orthorhombic CaZn2AlSi in Imm2, (010)-oriented surface, thickness t = 12.3 Å by r2SCAN -> surface energy 1.04 J/m2
tetragonal CsAgCl3 in I4/mmm by r²SCAN-L (remark: doubtful) -> D(E) averaged from about 0.4 eV below to about 0.4 eV above E_F 0.241 states/eV per atom
UNiSn in F-43m, Zn substituting for Ni, 1 in 8 by HSE06 (remark: doubtful: it includes the strain energy of another functional's geometry) -> ΔE_sub -4.48 eV
Hf2WGa2 in P4/mbm, neutral Hf-on-Ga antisite, 30-atom cell by r2SCAN -> D(E) averaged from about 0.4 eV below to about 0.4 eV above E_F 0.539 states/eV per atom
monoclinic BiSb3O2S4 in Cm by HSE06 -> energy at which optical absorption first reaches 10 per micrometre 2.417 eV, reflectance R at λ = 589 nm 32.88 %, n(589 nm) 3.673, imaginary part of the refractive index at 589 nm 0.232, n(193 nm) 1.554, imaginary part of the refractive index at 193 nm 2.193
GaAl3P2As2 in P3m1, (11-20) surface, 7.9 Å film by HSE06 -> conduction band minimum below the vacuum level 3.60 eV
monoclinic Sr2Ir2Si in C2/c by PET-OMat-S (machine-learned potential) -> volume 22.7 Å³ per atom
delafossite AgAlO2 in R-3m, Te substituting for Ag, 14.3% Te by TASK -> reflectance R at λ = 589 nm 13.31 %, n(589 nm) 2.136, imaginary part of the refractive index at 589 nm 0.145, n(193 nm) 1.290, imaginary part of the refractive index at 193 nm 0.960
rhombohedral La3Pd2Ag in R-3c, (11-20)-oriented surface, thickness t = 3.8 Å by HSE06 (remark: doubtful: the cell's symmetry or starting geometry may have kept it from a lower structure) -> work function 2.65 eV
tetragonal YSc2In3N6 in P4/mmm, La-on-Y substitution, 1 of 4 replaced by LDA (remark: doubtful: it includes the strain energy of another functional's geometry) -> ΔE_sub 2.39 eV
tetragonal LaPdNiGe2 in P4/nmm by SevenNet-l3i5 (machine-learned potential) -> lowest optical phonon frequency at Γ (imaginary shown as negative) 63.98 cm-1
cubic Cs2NaAsBr6 in Fm-3m, neutral Cu at an interstitial site, 30-site supercell, all Δμ = 0 relative to the elemental phases by HSE06 (remark: doubtful: it includes the strain energy of another functional's geometry) -> formation enthalpy 1.03 eV
FeGa in R-3m by GAM -> D(E) averaged from about 0.4 eV below to about 0.4 eV above E_F 0.566 states/eV per atom, spin polarisation of the electronic states near the Fermi level -62.81 %, highest spin moment of any atom 2.543 μB
monoclinic BaTiS4 in C2/c, (001)-oriented surface, thickness t = 11.1 Å by r²SCAN+D3(BJ) -> conduction band minimum below the vacuum level 3.90 eV
monoclinic SnNi2SeS2 in C2/m by PBEsol -> K_0 69 GPa
tetragonal Na2H4BO4Cl in P4/nmm, I-on-Cl substitution, 1 of 4 replaced by HSE06 -> calculated largest energy gap near the Fermi level 6.262 eV, calculated E_LUMO − E_HOMO 6.262 eV
MnPd6In in P4/mmm, neutral In vacancy, 32-atom cell, from the pure elements by HSE06 (remark: doubtful: it includes the strain energy of another functional's geometry) -> formation enthalpy 3.52 eV
La3SnO3 in P-1, S substituting for O (site 3 of 3), 1 in 12 by PBEsol (remark: doubtful) -> D(E) averaged from about 0.4 eV below to about 0.4 eV above E_F 0.240 states/eV per atom
double perovskite Ca2FeOsO6, (010)-oriented surface, thickness t = 5.5 Å by HSE06 (remark: doubtful) -> conduction band minimum below the vacuum level 3.66 eV
rhombohedral In3Te4 in R-3m, Re-on-In substitution (site 2 of 2), 1 of 12 replaced by BEEF-vdW -> D(E) averaged from about 0.4 eV below to about 0.4 eV above E_F 0.406 states/eV per atom
ZnCdMnNbO6 in P1 by HSE06 -> polycrystalline transverse sound velocity 3.367 km s⁻¹, elastic Debye temperature θ_D 498.2 K
monoclinic Ta5Nb3C4 in Cm, neutral Ta vacancy (site 2 of 5), 36-site supercell, all Δμ = 0 relative to the elemental phases by PBEsol -> formation enthalpy 5.40 eV
hexagonal Hf3Pt2NiAl3 in P-62m, (10-10)-oriented surface, thickness t = 12.2 Å by HSE06 (remark: doubtful: it includes the strain energy of another functional's geometry) -> surface energy 2.26 J/m2
tetragonal BaPd2P4 in I4/mmm by HSE06 (remark: doubtful: it includes the strain energy of another functional's geometry) -> ΔE_f -0.80 eV per atom
rhombohedral Zr4NbCN4 in R3m, neutral N vacancy (site 1 of 4), 30-site supercell, all Δμ = 0 relative to the elemental phases by r2SCAN -> formation enthalpy 3.44 eV
monoclinic Fe3Ir8 in C2/m, (100)-oriented surface, thickness t = 4.1 Å by PBEsol -> surface energy 3.28 J/m2
cubic Yb4As3, neutral N at an interstitial site, supercell size: 28 atoms, chemical potential limit: As-rich by PET-OMat-S (machine-learned potential) -> formation enthalpy -0.61 eV
MgCr5S8 in I-4m2 by PBEsol -> D(E) averaged from about 0.4 eV below to about 0.4 eV above E_F 0.330 states/eV per atom, spin polarisation of the electronic states near the Fermi level 90.19 %, highest spin moment of any atom 3.251 μB
tetragonal Ti3Ir2Pd in P4/mmm, (110)-oriented surface, thickness t = 8.1 Å by LDA -> work function 3.78 eV
tetragonal K2NaIrCl6 in I4/m, F-on-Cl substitution (2-fold site), 1 of 18 replaced by PBEsol -> ΔE_sub -1.26 eV
Ga6Al2NP7 in Pm, neutral Ga vacancy (site 4 of 6), 32-atom cell, from the pure elements by r2SCAN -> formation enthalpy 4.83 eV
wurtzite boron monophosphide in P63mc by GFN1-xTB (tight binding) -> calculated largest energy gap near the Fermi level 2.620 eV, calculated E_LUMO − E_HOMO 2.620 eV [experimental value: BP (F-43m): band gap = 2.1 eV (indirect)]